Formula	Space group	Case	Method	Remark	Result	observed
strontium calcium oxide (SrCa3O4)	Pm-3m, cubic	(001)-plane biaxial strain: +2%	r2SCAN	without LO-TO splitting	highest optical phonon frequency at Γ 420 1/cm	-
zirconium copper silicide (ZrCuSi2)	P4/nmm, tetragonal	fixed ZrCuGe2 cell	PBEsol	-	min. optical phonon freq. at Γ (imag. as negative) 130.8 1/cm	-
Y2SSe2	R-3m, rhombohedral	-	PET-OMAD-S+D3(BJ) (machine-learned potential)	-	ΔE_f -1.95 eV atom⁻¹	-
lithium yttrium lutetium arsenide (Li6YLuAs4)	C2/m, monoclinic	(100)-plane biaxial strain: +2%	PET-OMat-S (machine-learned potential)	without LO-TO splitting	highest optical phonon frequency at Γ 428 1/cm	-
Al3P2As	Imm2	+1.6% biaxial strain in the (001) plane, other dimensions held	DD-r²SCANH	-	theoretical lowest direct bandgap 2.549 eV	-
tin sulfide (SnS2)	R-3m, rhombohedral	uniaxial strain ∥ [1-100]: +4.5%, transverse dimensions constant	PBEsol0	-	theoretical lowest direct bandgap 2.972 eV	unstrained SnS2 (CdI2 type, P-3m1): smallest direct gap 2.88 eV (single crystal, forbidden direct transitions, optical absorption)
sodium lanthanum mercury bromide (NaLaHgBr6)	P312, trigonal	under 1 GPa pressure	HSEsol	without LO-TO splitting	highest optical phonon frequency at Γ 170 1/cm	-
Na2TlPSe4	I-42m	-	LDA	-	V/N 25.8 Å3/atom	-
wurtzite BeO	P63mc	+1% uniaxial strain along [11-20]	r2SCAN	-	average transverse strain -0.188 %	-
nickel platinum fluoride (NiPtF6)	R-3, rhombohedral	(10-10)-plane biaxial strain: +1.5%	SevenNet-0 (machine-learned potential)	-	energy difference ΔE with respect to the unstrained lattice 1.309 meV per atom; average in-plane stress (σ_xx + σ_yy)/2 (tensile > 0) 1.095 GPa	-
Rb4SSe	P4/mmm	-1% biaxial strain in the (001) plane	vdW-DF-cx	-	min. optical phonon freq. at Γ (imag. as negative) 44.34 1/cm	-
scandium gallium aluminum nitride (ScGa2AlN4)	P-42m, tetragonal	(100)-plane biaxial strain: -2.4%	HSE06	-	theoretical lowest direct bandgap 4.202 eV	-
aluminum silicide (Al5Si)	Cmmm, orthorhombic	-	r2SCAN	-	electronic density of states near the Fermi level (within about 0.2 eV) 0.365 states/eV per atom	-
Zr2FeZn	P4/mmm	-	PBEsol	-	polycrystalline longitudinal sound velocity 4.883 km/s; transverse sound velocity v_t of the polycrystalline aggregate 2.197 km/s; Debye temperature Θ_D from the average sound velocity 288.8 K	-
Hf2ZrSe2Te4	P3m1, trigonal	-1.6% [11-20] uniaxial strain	rVV10	-	V/N 29.3 Å3/atom	-
Nb-Co-Ni-Al compound NbCoNiAl	F-43m, cubic	under 3 GPa pressure	PBEsol	-	electronic density of states near the Fermi level (within about 0.2 eV) 1.003 states/eV per atom; average v_F 2.113 10⁵ m/s; degree of spin polarisation around E_F -20.61 %; maximum local spin moment 0.468 μ_B	-
LaNiBi	F-43m	+2.4% shear strain between [001] and [110]	LDA	-	min. optical phonon freq. at Γ (imag. as negative) 115.3 1/cm	-
NaCl-type CsF	-	(001)-plane biaxial strain: +0.75%	HSE06@PBE	-	theoretical lowest direct bandgap 7.697 eV	-
In2Ga2P3As	P-4m2, tetragonal	-	r2SCAN	-	V/N 23.5 Å3/atom	-
ZnCdSi2P3As	P1, triclinic	-	r²SCAN+rVV10	-	theoretical lowest direct bandgap 1.579 eV	-
LaYO2H2	P-4m2, tetragonal	superlattice with a 1 + 1 repeat	LDA	-	one-third of the trace of the high-frequency dielectric tensor 5.062; directionally averaged long-wavelength refractive index 2.250; Δn (n_e − n_o) 0.000	-
magnesium arsenide (MgAs2)	I4122, tetragonal	-	PBEsol	doubtful	ε_s 16.2	-
B3AlP3As	Amm2, orthorhombic	under 1.5 GPa pressure	PBEsol	-	electronic density of states near the Fermi level (within about 0.2 eV) 0.065 states/eV per atom	-
zinc hafnium oxide (ZnHfO3)	R3c, rhombohedral	-	DD-r²SCANH	-	theoretical energy band gap 6.35 eV	-